RPBE//rev-vdW-DF2 gives the reaction CuH* + H* → Cu* + H2* on Al-terminated θ-CuAl2(001) (remark: this method puts whole depositions too far uphill; the surface itself rearranges) a reaction energy relative to isolated adsorbed species, without coadsorbate interactions of 0.39 eV.
HSE06 predicts that an O-site vacancy in a stack of orthorhombic Hf0.5Zr0.5O2 between two TiN(111) contacts with O added at an areal density of 5.6 nm⁻² (sheet concentration of 6.3×10¹³ cm⁻² in orthorhombic-phase Hf0.5Zr0.5O2, 6.3 Å from the electrode's outer atomic plane at interface 1, site with bonds to 2 Hf and 2 Zr) (remark: one site in one model; includes a false magnetism of the electrode; far spins add noise; not checked against measurements) has a formation energy at the Fermi energy of the electrode, using the O2 molecule as the chemical potential reference of 6.02 eV, an E_scav(O), this site → interstitial in the electrode interior (negative = exothermic) of 7.10 eV, an O scavenging energy, site to pre-existing electrode N vacancy (negative if favorable) of 1.57 eV and a reaction energy for moving this site's oxygen atom to the nearer interface (negative = exothermic) of 1.63 eV.
r2SCAN+rVV10 predicts that the band of the bend of CH bonded to two C (mixed with the C-C stretch of CH bonded to two C; the highest in wavenumber of 7 such; one mode per cell) at the reacting site after the step O-H* + SiPh(OMe)3 → O-SiPh(OMe)2* + MeOH on α-cristobalite SiO2(101) with a single-silanol density of 4.9 nm⁻² (simulation cell of 1.6 nm²) (remark: the product may have lower forms) has a participation of the named motion in the band of 54 %.
ωB97M-V//ωB97X-D3(BJ) gives the gas-phase dissociative ionization e⁻ + GaHMeCl → GaHMe⁺ + Cl + 2 e⁻ (remark: not checked against measurements) a thermochemical reaction threshold ΔE(0 K) of 11.03 eV.
a collision-limit estimate on ωB97M-V//PBE0-D3(BJ) predicts that the gas-phase reaction GeH3(CF3) → GeH2(CF3) + H (remark: not checked against measurements) has a log10 of an upper bound on the high-pressure rate constant in s⁻¹ at 200 °C of -21.8, a log10 of an upper bound on the high-pressure rate constant in s⁻¹ at 300 °C of -15.0 and a log10 of an upper bound on the high-pressure rate constant in s⁻¹ at 400 °C of -10.2.
RPBE on r2SCAN+rVV10 geometries predicts that a shorted capacitor of polar (Pca21) ZrO2 (111) between Ni(111) electrodes (6 cation planes thick, fcc Ni strained to fit the film, abrupt single-domain model, polarization counted from cubic fluorite) (remark: the same calculation in HSE06 missed its lab check) has an electron barrier Φe at the interface with negative bound polarization charge of 1.31 eV, an n-type Schottky barrier with polarisation pointing towards the interface of 1.38 eV, a p-type SBH (polarization away from the interface) of 2.61 eV and a φBp at the interface where P points from the film into the electrode of 2.54 eV.
r2SCAN+rVV10 gives a fully strained (unrelaxed in-plane) epitaxial Mo layer on Zn(0001) (2 atomic layers thick) an electronic work function (EWF) of 5.59 eV, a closest film–substrate contact to Zn, first film layer of 2.81 Å, an average Bader charge of the first-layer atoms of 0.08 e, an unsigned Hirshfeld spin moment per atom in the outermost layer of 0.00 μ_B and a d-band center of the top layer relative to the Fermi level of -0.07 eV.
r2SCAN on r2SCAN+rVV10 geometries gives an I atom (in I2Ti; bonded to Ti, and to Ir of the surface; one of 2 alike) of reacted TiI4 (split into I2Ti (on Ir) and 2 × I (on Ir)) on bare Ir(111) (coverage 0.98 per nm²) (remark: other products may be lower) a ground-state partial charge on I from Bader analysis of -0.38 e, a Bader charge of I with the core hole (hole charge included) of 0.02 e and a Bader electrons gained by the adsorbate upon core-hole creation (overestimates the charge transfer) of 0.77.